Simulation summary

GGA-PBEsol gives ordered Nb0.75Ta0.25O2 [No. 21] a cell length a of 5.672 angstrom, a b of 8.730 angstrom, a c of 5.680 angstrom, a mass density of 6.939 g/cm^3, an average nearest-neighbour interatomic distance of 1.992 angstrom and a shortest O–neighbor distance in the first coordination shell of 1.959 angstrom.